Computed values

crystal, symmetry, case, functional, remark, result
orthorhombic CuAu5Ca6, Cmmm, -, HSE06 hybrid DFT, -, density of states within about 0.4 eV of the Fermi energy 0.574 states/eV per atom
VSe2, P-6m2, "Bi substituting for Se (site 1 of 4), 1 in 24", r2SCAN+D3(BJ), -, density of states within about 0.4 eV of the Fermi energy 0.369 states/eV per atom; DOS spin polarization near E_F 25.91 %; net magnetic moment of the simulation cell (spin only) 13.01 μ_B; largest on-site spin moment 1.272 μ_B
monoclinic Au3BaSi, P21/m, "As incorporated on the Si sublattice, on 1 of 6 sublattice sites", HSE06 hybrid DFT, -, density of states within about 0.4 eV of the Fermi energy 0.315 states/eV per atom
monoclinic MoW4Nb, C2/m, -, PET-OMAD-S (machine-learned potential), -, K_0 265 GPa
rhombohedral GaPtBa2(11-20) surface, R3m, 4.5 Å slab, rev-vdW-DF2, -, work function Φ 2.6 eV
tetragonal MgRbSb(100) surface, P4/nmm, 12.1 Å slab, PET-OMAD-S (machine-learned potential), -, surface formation energy 0.4 J/m²
Hg4Sr3ZnO8, R-3m, -, DFT (PBEsol), doubtful, harmonic mean of the directional hole effective masses 2.188 m_e
triclinic Sn8Si7C, P1, "neutral Si vacancy (site 3 of 7), 32-atom host supercell, chemical potentials taken from the elemental phases", DFT (PBEsol), -, formation enthalpy 0.0 eV